Simulation summary

initially bare Rh(111), after adsorbing 24.1 O per nm², removal of one surface atom as RhO2(g), 0.75 nm² cell; rev-vdW-DF2//r2SCAN+rVV10 (remark: not checked against measurements; a rebuilt layer, which a real surface needn't reach; an upper bound; r2SCAN+rVV10's magnetism here may be an artefact); lowest removal energy found among the sites, with any ligands supplied by the surface 5.93 eV
initially unpassivated silicon (111), 2×2 adatom model with rest atoms, after adsorbing 5.2 iodine atoms per nm², removal of one surface atom as SiI2(g), 1.53 nm² cell; rev-vdW-DF2//r2SCAN+rVV10 (remark: not checked against measurements; a rebuilt layer, which a real surface needn't reach; an upper bound); lowest removal energy found among the sites, with any ligands supplied by the surface 3.60 eV